DFT results

YRh6As4 [P-6m2] by r²SCAN => absorption cross section per unit volume of a small sphere in water from 400 to 700 nm 12 μm²/μm³, absorption cross section per unit volume of a small sphere in water from 700 to 1350 nm 4.6 μm²/μm³
Sn₃GaZn₄Ba₂ [P4̄m2] by r²SCAN => absorption cross section per unit volume of a small sphere in water from 400 to 700 nm 12 μm²/μm³, absorption cross section per unit volume of a small sphere in water from 700 to 1350 nm 6.7 μm²/μm³